{"compound": "ScBiO3 (scandium bismuth oxide)", "space_group": "P21/c", "system": "(100) facet, 13.0 Å thick film", "method": "hybrid DFT (HSE06)", "calculated band gap [eV]": 4.12}
{"compound": "Ba4RhAu", "space_group": "P4/mmm", "method": "DFT (PBEsol)", "formation energy [eV per atom]": -0.29}
{"compound": "CsReCl6 (cesium rhenium chloride)", "space_group": "R-3", "system": "(11-20) facet, 14.0 Å thick film", "method": "DFT (r2SCAN)", "calculated band gap [eV]": 0.00}
{"compound": "Ta2MoVS8 (tantalum molybdenum vanadium sulfide)", "space_group": "Pmm2", "system": "neutral point defect S_Ta (site 1 of 2), 24-atom supercell, elemental reference states", "method": "rVV10", "formation energy [eV]": 5.36}
{"compound": "BaAlSnH (barium aluminum tin hydride)", "space_group": "P3m1", "system": "neutral point defect V_Sn, 36-atom supercell, elemental reference states", "method": "DFT (r2SCAN)", "remark": "doubtful", "formation energy [eV]": 2.94}
{"compound": "Ba1 Ga1 In1 O5 Sr1", "space_group": "Cm", "method": "DFT (r2SCAN)", "remark": "doubtful: it includes the strain energy of another functional's geometry", "formation energy [eV per atom]": -2.50}
{"compound": "BeZnTe2 (beryllium zinc telluride)", "space_group": "P3m1", "system": "(11-20) facet, 8.2 Å thick film", "method": "PBEsol+D3(BJ)", "calculated smallest direct gap [eV]": 2.428}
{"compound": "Ba1 Ir1 O6 Sb1", "space_group": "P312", "system": "(11-20) facet, 10.6 Å thick film", "method": "BLYP", "electron affinity [eV]": 4.76}
{"compound": "InAl3PAs3", "space_group": "Pmm2", "system": "Zn substituting for Al (site 3 of 3), 1 in 12", "method": "r2SCAN+D3(BJ)-ATM", "calculated widest gap near the Fermi level [eV]": 1.511, "calculated gap between filled and empty levels [eV]": 0.000}
{"compound": "triclinic CuWO4", "space_group": "P-1", "system": "(110) facet, 3.4 Å thick film", "method": "hybrid DFT (HSE06)", "remark": "not the ground state", "largest spin moment on one atom [μB]": 0.749}
{"compound": "NbTi2Sn2S10 (niobium titanium tin sulfide)", "space_group": "C2/m", "system": "ultrathin sheet, 2 layers thick", "method": "rVV10", "remark": "doubtful: the cells may differ in a second way, such as a distortion that only some of them made, so their differences needn't come from the stated change", "density of states within about 0.2 eV of the Fermi level [states/eV per atom]": 0.157}
{"compound": "C1 La5 Se4", "space_group": "I4", "system": "neutral point defect La_i, calculated in a cell of 40 atoms", "method": "r2SCAN+SOC", "density of states within about 0.4 eV of the Fermi level [states/eV per atom]": 0.460}
{"compound": "CaYAuSn", "space_group": "F-43m", "system": "Zr substituting for Ca, 25% Zr", "method": "DFT (PBEsol)", "density of states within about 0.4 eV of the Fermi level [states/eV per atom]": 0.595}
{"compound": "Al2 Ga1 Hf3 Ni1 Pd2", "system": "film, in (010) orientation,, approximately 12 Å in thickness, {10-10}-oriented in the parent hexagonal frame, gold in place of the outermost palladium", "method": "HSE12", "calculated band gap [eV]": 0.00}
{"compound": "Pt-Ag compound Pt7Ag5", "space_group": "P2/m", "system": "(100) facet, 17.8 Å thick film", "method": "r2SCAN+SOC", "density of states within about 0.2 eV of the Fermi level [states/eV per atom]": 0.827}
{"compound": "Fe5Co4Ge", "space_group": "C2/m", "system": "(100) surface, 5.7 Å film", "method": "DFT (r2SCAN)", "mean distance to the nearest neighbour [Å]": 2.387, "distance between the film's outermost nuclei [Å]": 4.514, "shortest distance between two atoms [Å]": 2.363}